First-principles data

Formula	Symmetry	System	Method	Remark	Result
individual Os atom on the (0001) surface of Ru	-	-	r2SCAN+rVV10	this method missed its lab check on barriers	lowest-barrier direction's hop activation energy 0.684 eV
Nb4N3 (niobium nitride)	I4/mmm	chlorine trapped by the nitrogen vacancy, lowest-energy N site, Cl coordinated by 6 Nb and 8 N, vacancy formation energy included, Cl from HCl releasing H2, N referenced to the pure element	RPBE on rescaled r2SCAN geometries	not checked against measurements	E_sol (no ZPE) 4.93 eV; solution energy including r2SCAN zero-point energy 4.95 eV
hafnium disilicide	Cmcm	oxygen interstitial neighboring the silicon vacancy, vacancy at the Si 4c site, NN shell Si at 2.58 Å	DFT (PBEsol)	not checked against measurements	ΔE_f relative to the most stable O site (Hf-rich limit set by E_f = 0 for a native defect) 0.78 eV; ΔE_f relative to the most stable O site (Si-rich limit set by E_f = 0 for a native defect) 1.66 eV; E_f − E_f,min for O sites at mid-range chemical potentials 0.78 eV
a rearranged form of hydroxylated tetragonal SrTiO3(001), SrO-ended, with OH that bridge two Sr and lattice OH, after adsorbing 3.3 HF per nm²	-	1.21 nm² cell	r2SCAN+rVV10	-	mean net atomic charge (Bader) before modification, surface Sr that gains 2 added F neighbours 1.63 e; mean net atomic charge (Bader) after modification, surface Sr with 2 added F neighbors 1.64 e; average backbond length to O before the modification for surface Sr bound to 2 of the added F (intact backbonds only) 2.601 angstrom; average backbond length to O after the modification for surface Sr bound to 2 of the added F (intact backbonds only) 2.697 angstrom
shorted FeCAP made of (001)-oriented Pca21 Hf0.5Zr0.5O2 and (111)-oriented, titanium-terminated TiN electrodes	-	8 cation planes thick, ordered alloy, rock-salt TiN strained to fit the film, single domain, polarization counted from cubic fluorite, with Al in place of all the outermost cations and 1/2 O removed for each outermost cation at its top interface, polarized toward the top interface	r2SCAN+rVV10	not checked against measurements; an interface reacted	zero-field P_z of the mid-film structure (cubic fluorite reference) 51.2 μC/cm2; D-field in the middle of the film 50.3 μC/cm2; mid-film strain along the film normal, referenced to bulk with identical in-plane lattice constants 0.1 %
substitutional Br on a top-layer Si site of the Si/Ti-terminated C54 TiSi2(131) surface	-	shortest axis a, longest axis c, bromine relaxes out of the lattice site	RPBE on rescaled rev-vdW-DF2 geometries	the same calculation in rev-vdW-DF2 missed its lab check on pure metals	energy to replace one silicon atom with bromine, referred to gaseous HBr less half a molecule of H2 and to solid silicon -1.35 eV; ΔE_seg (this site minus the equivalent site at 4.6 Å depth) -3.75 eV
WSe2 in the monolayer limit	-	one impact of a neutral 25 eV Kr atom, incident along the normal, aimed at a point 0.1 Å from the highest W atom, on a line that passes 1.84 Å from Se at the top and 1.87 Å from Se at the top, slab at 0 K, at the moment of the greatest force on the projectile	PBEsol on r2SCAN geometries	not checked against measurements; one trajectory, not a mean	system potential energy measured from that of the unperturbed target and the free projectile 13.41 eV
clean p(2×2)-reconstructed Si(100) surface with asymmetric (buckled) dimers after uptake of 8.5 I atoms/nm²	-	removal of one surface atom as SiI3(g), cell area 1.18 nm²	HSE06//r2SCAN+rVV10	not checked against measurements; a rebuilt layer, which a real surface needn't reach; an upper bound	E_removal (easiest site found, any ligands from the surface) 0.65 eV
intermetallic Al3Lu	Pm-3m	nitrogen interstitial neighboring the lutetium vacancy	LAK + defect scattering theory	not checked against measurements	specific residual resistivity (dilute limit) 23.9 μΩ cm per at.%
SiO2/4H-SiC(11-20) interface	-	Si vacancy (charge +1; spin moment 1 μB; 2.2 Å into the 4H-SiC from the interface; nearest its centre are C at 0.5 Å, C at 1.6 Å and C at 1.7 Å) in a stack	PBEsol on HSE06 geometries	atoms' shifts narrowly missed their lab check; one small model of the interface; includes a wider rearrangement of the stack; atoms move off their sites	defect-induced C 1s core-level binding-energy shift without final-state effects, for an individual atom 0.5 Å from the defect centre 2.87 eV; defect-induced C 1s core-level binding-energy shift without final-state effects, for an individual atom 1.6 Å from the defect centre 1.08 eV; defect-induced C 1s core-level binding-energy shift without final-state effects, for an individual atom 1.7 Å from the defect centre 1.21 eV; defect-induced C 1s core-level binding-energy shift without final-state effects, for an individual atom 1.8 Å from the defect centre 1.15 eV; defect-induced O 1s core-level binding-energy shift without final-state effects, for an individual atom 2.3 Å from the defect centre 2.25 eV; defect-induced Si 2p core-level binding-energy shift without final-state effects, for an individual atom 2.8 Å from the defect centre 0.72 eV
near-interface O vacancy in Al2SiO5/GaN(0001)	-	2.4 Å into the amorphous Al2SiO5 from interface 1, the Ga face, (0001), of GaN against Al2SiO5, total charge 0, reaction: Si-Si + H2 → Si-H + H-Si	HSE06 + transition-state theory with a kT/h prefactor	one path at one site in one model; not checked against measurements	log10 of the ZPE-corrected reverse rate constant in s⁻¹ at 125 °C -18.8; log10 of the ZPE-corrected reverse rate constant in s⁻¹ at 400 °C -5.6
first transition state in the aqueous cleavage of the Si-O bond of SiF3-OSiH3 (a cluster model of SiO2) by acetic acid	-	3 further explicit waters, etchant at 1 mol/L, associative path; at this point: Si-O forms	B3LYP-D4/C-PCM	-	r(Si–O_leaving) 1.592 angstrom; imag. freq. (abs. value) 81 cm-1; length of the partially formed Si-O bond 2.305 angstrom; angle of the bond being formed to the leaving-group bond 80 deg